At the DFT (r2SCAN) level, NbCrN2 [P4/mmm, #123] ([100] axis strained uniaxially by -3%) shows a density of states within about 0.2 eV of the Fermi energy of 0.419 states/eV per atom, an average Fermi velocity of 6.244 10⁵ m/s, a spin polarisation of the electronic states near the Fermi level of 9.21 % and a largest local magnetic moment (spin contribution) of 2.800 Bohr magnetons.
At the DFT (PBE) level, Ti4NbN5 [C2/m, #12] ([100] axis strained uniaxially by +2%) shows a density of states within about 0.2 eV of the Fermi energy of 0.440 states/eV per atom, a strain energy of 4.457 meV per atom and a σ_uniaxial (tensile > 0) of 7.351 GPa.
According to DFT (PBEsol), Ti3Co3Ge2Si [P-6, #174] (-1.5% isotropic strain within the (10-10) plane) has a density of states within about 0.2 eV of the Fermi energy of 0.796 states/eV per atom, a strain energy of 6.992 meV per atom and a mean biaxial stress (tension positive) of -5.191 GPa.
At the DFT (LDA) level, InAu2PbSn2 [R3m, #160] shows a density of states within about 0.2 eV of the Fermi energy of 0.351 states/eV per atom.